RuTi [Pm3̄m, cubic], Pd diffusion by exchange with a vacancy, on the Ru sublattice, in a pair with one Ru vacancy by RPBE on r2SCAN geometries (remark: not checked against measurements) => solute-vacancy binding energy (positive if they attract) 0.14 eV
rhodium aluminide (RhAl) [Pm3̄m, cubic], Zn diffusion by exchange with a vacancy, on the Rh sublattice, in a pair with one Rh vacancy by PBEsol on r2SCAN geometries (remark: not checked against measurements) => solute-vacancy binding energy (positive if they attract) 0.14 eV
Mo₃Al [Pm3̄n, cubic], Ca diffusion by exchange with a vacancy, on the Mo sublattice, in a pair with one Mo vacancy by RPBE on r2SCAN geometries (remark: not checked against measurements) => solute-vacancy binding energy (positive if they attract) 1.80 eV
Ti2CN [I41/amd], Sb migration by the vacancy mechanism, an ordered alloy, on Ti's site, paired with a vacancy of Ti by PBEsol on r2SCAN geometries (remark: not checked against measurements) => solute-vacancy binding energy (positive if they attract) 0.44 eV
Ru₂Al₃ [I4/mmm, tetragonal], Hf diffusion by exchange with a vacancy, starting from Hf_Ru + V_Ru, lowest-energy pair with Hf moved to the Al site by r2SCAN (remark: not checked against measurements; the host rearranges differently round the pair and the lone vacancy) => solute-vacancy binding energy (positive if they attract) 0.28 eV
TaN [P-62m], Zr migration by the vacancy mechanism, on Ta's site, paired with a vacancy of Ta by PBEsol on r2SCAN geometries (remark: not checked against measurements; may not be converged with the cell's size) => solute-vacancy binding energy (positive if they attract) -0.17 eV
nickel monoaluminide (NiAl) [Pm3̄m, cubic], vanadium diffusion by exchange with a vacancy, on the Ni sublattice, in a pair with one Ni vacancy by r2SCAN (remark: not checked against measurements) => solute-vacancy binding energy (positive if they attract) 0.12 eV
titanium mononitride (TiN) [Fm3̄m, cubic], Cd diffusion by exchange with a vacancy, on the N sublattice, in a pair with one N vacancy by r2SCAN (remark: not checked against measurements) => solute-vacancy binding energy (positive if they attract) 0.11 eV
platinum dialuminide (PtAl₂) [Fm3̄m, cubic], Mo diffusion by exchange with a vacancy, on the Al sublattice, in a pair with one Al vacancy by RPBE on r2SCAN geometries (remark: not checked against measurements) => solute-vacancy binding energy (positive if they attract) 0.22 eV
molybdenum mononitride (MoN) [Pnma, orthorhombic], Hf diffusion by exchange with a vacancy, substituting for Mo, with an Mo vacancy partner, cell setting b < c < a by PBEsol on r2SCAN geometries (remark: not checked against measurements; the perfect host can distort, which makes this less sure; a structure wasn't relaxed in its final electronic state) => solute-vacancy binding energy (positive if they attract) 0.34 eV
divanadium nitride (V₂N) [P3̄1m, trigonal], K diffusion by exchange with a vacancy, substituting for V, as a complex with a vacant V site by RPBE on r2SCAN geometries (remark: not checked against measurements) => solute-vacancy binding energy (positive if they attract) 2.66 eV
rhodium silicide (RhSi) [Pnma, orthorhombic], Au diffusion by exchange with a vacancy, Si-substitutional, in a pair with V_Si, axes chosen so that c > a > b by RPBE on r2SCAN geometries (remark: not checked against measurements) => solute-vacancy binding energy (positive if they attract) 0.56 eV
ZrC [Fm-3m], Si migration by the vacancy mechanism, on C's site, paired with a vacancy of C by r2SCAN (remark: not checked against measurements) => solute-vacancy binding energy (positive if they attract) 0.13 eV
WC [P-6m2], Cr migration by the vacancy mechanism, on W's site, paired with a vacancy of W by PBEsol on r2SCAN geometries (remark: not checked against measurements) => solute-vacancy binding energy (positive if they attract) 0.06 eV
IrAl [Pm3̄m, cubic], Ru diffusion by exchange with a vacancy, on the Ir sublattice, in a pair with one Ir vacancy by optB86b-vdW on r2SCAN geometries (remark: not checked against measurements) => solute-vacancy binding energy (positive if they attract) -0.06 eV
TiAlN2 [I41/amd], Pd migration by the vacancy mechanism, an ordered alloy, on N's site, paired with a vacancy of N by RPBE on r2SCAN geometries (remark: not checked against measurements) => solute-vacancy binding energy (positive if they attract) 0.95 eV
zirconium mononitride (ZrN) [Fm3̄m, cubic], Fe diffusion by exchange with a vacancy, on the N sublattice, in a pair with one N vacancy by RPBE on r2SCAN geometries (remark: not checked against measurements) => solute-vacancy binding energy (positive if they attract) 0.02 eV
Ti₂AlC [P6₃/mmc, hexagonal], Au diffusion by exchange with a vacancy, on the Al sublattice, in a pair with one Al vacancy by optB86b-vdW on r2SCAN geometries (remark: not checked against measurements) => solute-vacancy binding energy (positive if they attract) 0.20 eV
TaC [Fm-3m], Sc migration by the vacancy mechanism, on Ta's site, paired with a vacancy of Ta by r2SCAN (remark: not checked against measurements) => solute-vacancy binding energy (positive if they attract) -0.10 eV
ruthenium monosilicide (RuSi) [Pm3̄m, cubic], Ni diffusion by exchange with a vacancy, on the Ru sublattice, in a pair with one Ru vacancy by r2SCAN (remark: not checked against measurements) => solute-vacancy binding energy (positive if they attract) 0.29 eV
zirconium disilicide (ZrSi₂) [Cmcm, orthorhombic], Ge diffusion by exchange with a vacancy, on Si's site, paired with a Si vacancy, axes c < a < b by PBEsol on r2SCAN geometries (remark: not checked against measurements) => solute-vacancy binding energy (positive if they attract) 0.10 eV
CoSi2 [Fm-3m], Cr migration by the vacancy mechanism, on Co's site, paired with a vacancy of Co by optB86b-vdW on r2SCAN geometries (remark: not checked against measurements) => solute-vacancy binding energy (positive if they attract) 1.12 eV
iridium dioxide (IrO₂) [P4₂/mnm, tetragonal], Pt diffusion by exchange with a vacancy, on the Ir sublattice, in a pair with one Ir vacancy by PBEsol on r2SCAN geometries (remark: not checked against measurements; a structure wasn't relaxed in its final electronic state) => solute-vacancy binding energy (positive if they attract) 0.08 eV
molybdenum phosphide (MoP) [P6̄m2, hexagonal], Ti diffusion by exchange with a vacancy, on the Mo sublattice, in a pair with one Mo vacancy by r2SCAN (remark: not checked against measurements; a structure wasn't relaxed in its final electronic state) => solute-vacancy binding energy (positive if they attract) 0.02 eV
hafnium monocarbide (HfC) [Fm3̄m, cubic], Ca diffusion by exchange with a vacancy, on the Hf sublattice, in a pair with one Hf vacancy by optB86b-vdW on r2SCAN geometries (remark: not checked against measurements) => solute-vacancy binding energy (positive if they attract) 1.49 eV
molybdenum monocarbide (MoC) [P6̄m2, hexagonal], Mg diffusion by exchange with a vacancy, on the Mo sublattice, in a pair with one Mo vacancy by optB86b-vdW on r2SCAN geometries (remark: not checked against measurements) => solute-vacancy binding energy (positive if they attract) 0.52 eV
Ta2N [P-31m], Cd migration by the vacancy mechanism, on Ta's site, paired with a vacancy of Ta by r2SCAN (remark: not checked against measurements) => solute-vacancy binding energy (positive if they attract) 0.44 eV